DFT results

With r2SCAN+U, we obtain for CsNpI4 in C2/c, monoclinic an unsigned on-site spin magnetic moment (Np, w/ SOC) of 3.71 Bohr magnetons and a total spin moment (SOC included) of 3.89 μB per formula unit.
With r2SCAN+U, we obtain for NaPu(CO3)2 in Pmc2_1, orthorhombic an unsigned on-site spin magnetic moment (Pu, w/ SOC) of 4.37 Bohr magnetons.
With r2SCAN+U+rVV10, we obtain for RbNaCoI4 in P2_1/m, monoclinic an unsigned on-site spin magnetic moment (Co, w/ SOC) of 2.57 Bohr magnetons.
With r2SCAN+rVV10, we obtain for Ti2VTe6 in C2/m, monoclinic an unsigned on-site spin magnetic moment (V, w/ SOC) of 1.78 Bohr magnetons.
Calculations on Ba6PuO8 in Fm-3m, cubic with r2SCAN+U yield an unsigned on-site spin magnetic moment (Pu, w/ SOC) of 3.41 Bohr magnetons and a total spin moment (SOC included) of 3.84 μB per formula unit.
With r²SCAN, we obtain for Ce2PtGa in Amm2, orthorhombic an unsigned on-site spin magnetic moment (Ce, w/ SOC) of 0.90 Bohr magnetons.
With r2SCAN+U, we obtain for Mn15SnO24 in R-3, rhombohedral an unsigned on-site spin magnetic moment (Mn, w/ SOC) of 3.46 Bohr magnetons and a total spin moment (SOC included) of 60.98 μB per formula unit.
Calculations on Rb3TlPu3Se8 in R-3m, rhombohedral with r2SCAN+rVV10 yield an unsigned on-site spin magnetic moment (Pu, w/ SOC) of 4.36 Bohr magnetons and a total spin moment (SOC included) of 13.34 μB per formula unit.
Calculations on W3Mn in Pm-3n with r²SCAN yield an unsigned on-site spin magnetic moment (Mn, w/ SOC) of 2.86 Bohr magnetons.
Calculations on Ti6MnSn2 in P-62m, hexagonal with r²SCAN yield an unsigned on-site spin magnetic moment (Mn, w/ SOC) of 1.17 Bohr magnetons.
Calculations on Rb6MnI8 in R-3, rhombohedral with r2SCAN+U+rVV10 yield an unsigned on-site spin magnetic moment (Mn, w/ SOC) of 4.67 Bohr magnetons and a total spin moment (SOC included) of 5.00 μB per formula unit.
With r2SCAN+rVV10, we obtain for NaLa6FeI12 in R-3, rhombohedral an unsigned on-site spin magnetic moment (La, w/ SOC) of 0.21 Bohr magnetons and an unsigned on-site spin magnetic moment (Fe, w/ SOC) of 1.44 Bohr magnetons.